* TlAu(IO3)4 [C2]: r2SCAN meta-GGA electron effective mass in a direction tilted 4 degrees from the a axis 2.5 m₀, effective electron mass at 4° to the ab-plane normal 16 m₀, electron effective mass along [010] 17 m₀
* RbCuMnTe2 [I-4m2]: r2SCAN+rVV10 m_e* in the ab plane 0.75 m₀, m_e*[001] 10 m₀
* Ca2ScUS6 [P21/c]: r2SCAN meta-GGA m_e*[001] 2.0 m₀, electron effective mass along [010] 2.8 m₀, effective electron mass along a* 21 m₀
* Rb2SrI2Cl2 [I4/mmm]: r2SCAN+rVV10 m_e* in the ab plane 0.37 m₀, m_e*[001] 0.39 m₀
* Ba2CuWO6 [C2/m]: r2SCAN meta-GGA electron effective mass along [010] 6.5 m₀
* FeGa2S4 [I-42m]: r2SCAN meta-GGA m_e* in the ab plane 1.5 m₀, m_e*[001] 0.85 m₀
* LaGaO3 [P4/mbm]: r2SCAN meta-GGA m_e* in the ab plane 0.65 m₀, m_e*[001] 0.60 m₀
* MgO [P63/mmc]: r2SCAN meta-GGA m_e* in the ab plane 0.39 m₀, m_e*[001] 0.63 m₀
* Ra2Te3 [P-1]: r2SCAN+rVV10 electron effective mass at 3° from [11−1] 0.10 m₀, electron effective mass at 16° from [111] 1.1 m₀, electron effective mass along [1−10] 6.6 m₀
* CuCoF5 [C2/c]: r2SCAN+U electron effective mass along [010] 20 m₀, electron effective mass at 14° from [10−1] 43 m₀
* Na2LiMnF6 [P2_1/c]: r2SCAN+U electron effective mass m_e* at 8° from c 19 m₀, electron effective mass along [010] 32 m₀
* LaBi3Mn8O20 [Pm]: r2SCAN+U electron effective mass along [010] 2.2 m₀, electron effective mass along a 6.0 m₀
* AgCd2GaSe4 [Cm]: r2SCAN+rVV10 electron effective mass along [010] 0.050 m₀, electron effective mass m_e* at 9° from c 0.12 m₀, m_n* at 9° to the bc-plane normal 0.14 m₀
* Li2AgSiF8 [Cmmm]: r2SCAN meta-GGA electron effective mass along [010] 8.7 m₀, m_e*[001] 18 m₀
* K2Ru(NO)(NO2)2Cl3 [P2_1/m]: r2SCAN meta-GGA m_e*[001] 6.6 m₀, electron effective mass along [010] 6.7 m₀
* Y7Ta3O18 [P-1]: r2SCAN meta-GGA electron effective mass at 10° from the normal to the ac plane 0.98 m₀, electron effective mass in a direction tilted 10 degrees from the a axis 1.7 m₀
* Cu2FeSiSe4 [I-42m]: r2SCAN meta-GGA m_e* in the ab plane 5.3 m₀, m_e*[001] 2.8 m₀
* CsAuI2 [C2/m]: r2SCAN+rVV10 electron effective mass at 19° from [101] 0.29 m₀, electron effective mass along [010] 1.3 m₀, electron effective mass at 12° from [10−1] 1.7 m₀
* C14H14N4O6 [P-1]: r2SCAN+rVV10 electron effective mass at 11° from [110] 1.4 m₀, electron effective mass at 13° from [1−10] 2.9 m₀, effective electron mass at 11° to the ab-plane normal 12 m₀
* RbLiMnBr4 [P2_1/m]: r2SCAN+U+rVV10 electron effective mass along [010] 0.51 m₀, electron effective mass at 7° from [10−1] 0.53 m₀, electron effective mass at 12° from [101] 0.63 m₀
* Cs3Y(PO4)2 [P21]: r2SCAN meta-GGA electron effective mass in a direction tilted 3 degrees from the a axis 0.49 m₀, electron effective mass along [010] 0.51 m₀, effective electron mass at 3° to the ab-plane normal 0.57 m₀
* MgAl2I8 [C2/m]: r2SCAN+rVV10 m_n* at 3° to the bc-plane normal 0.43 m₀, electron effective mass along [010] 0.56 m₀, electron effective mass m_e* at 3° from c 2.2 m₀
* GdO(NO3) [Aem2]: r2SCAN+rVV10 electron effective mass along [010] 2.5 m₀, m_e*[001] 4.4 m₀, electron effective mass along a 10 m₀
* NaY(BH4)4 [C222_1]: r2SCAN meta-GGA electron effective mass along a 1.4 m₀, electron effective mass along [010] 1.4 m₀, m_e*[001] 3.2 m₀
* C2H2BClF3N [P-1]: r2SCAN+rVV10 electron effective mass in a direction tilted 7 degrees from the a axis 8.8 m₀, electron effective mass m_e* at 8° from c 26 m₀
* Tl3Zn2F7 [I4/mmm]: r2SCAN meta-GGA m_e* in the ab plane 0.56 m₀, m_e*[001] 2.6 m₀
* Na3MgCo2O6 [C2]: r2SCAN+U electron effective mass at 2° from [101] 3.3 m₀, electron effective mass along [010] 9.7 m₀, electron effective mass at 7° from [10−1] 20 m₀
* Ag2(NO3)Cl [Pnma]: r2SCAN meta-GGA electron effective mass along [010] 0.65 m₀, electron effective mass along a 2.4 m₀, m_e*[001] 8.4 m₀
* RbAg2TaS4 [Ama2]: r2SCAN+rVV10 electron effective mass along a 1.1 m₀, m_e*[001] 1.6 m₀, electron effective mass along [010] 4.2 m₀
* C11H13CuNO6 [P2_1]: r2SCAN+rVV10 electron effective mass along a 5.6 m₀, electron effective mass along [010] 46 m₀
* Rb3CuMn2Cl9 [C2/m]: r2SCAN+U m_e* (⊥ ab) 0.48 m₀, electron effective mass along [010] 0.66 m₀, electron effective mass along a 4.7 m₀
* K5(AsO4)F2 [Amm2]: r2SCAN meta-GGA electron effective mass along [010] 0.54 m₀, electron effective mass along a 0.56 m₀, m_e*[001] 0.56 m₀